V3Co2Rh3 [Immm, #71] by DFT-r2SCAN → C11 291 GPa, C12 183 GPa, C13 149 GPa, C22 264 GPa, C23 161 GPa, C33 246 GPa
NaZnHP2O7 [P-1, #2] by DFT-r2SCAN → C11 112 GPa, C12 60.0 GPa, C13 26.9 GPa, C22 126 GPa, C23 38.6 GPa, C33 112 GPa
Sr2CaBiO6 [P21/c, #14] by DFT-r2SCAN → C11 166 GPa, C12 77.7 GPa, C13 69.6 GPa, C22 163 GPa, C23 69.4 GPa, C33 156 GPa
Na3Mn2SbO6 [C2/m] by r2SCAN+U → C44 44.0 GPa, C55 47.7 GPa, C66 66.1 GPa, C15 7.9 GPa, C25 -3.7 GPa, C35 1.3 GPa